First-principles data

## amorphous InGaZnO4 of low density (5.24 g/cm³), O atom (neighbours Ga at 1.89 Å (which has 4 O), Ga at 1.91 Å (5 O), Zn at 2.04 Å (4 O), In at 2.42 Å (5 O)), defect-free, quenched sample 2, 1 eV broadening, energy scale calibrated to ZnO's measured peak
LAK with a full core hole on r²SCAN geometries results
remark: not checked against measurements; a learned potential made the glass
absolute height of the 1st of 2 peaks in the oxygen K-edge absorption spectrum: 1.34 Mb
absolute height of the 2nd of 2 peaks in the oxygen K-edge absorption spectrum: 0.53 Mb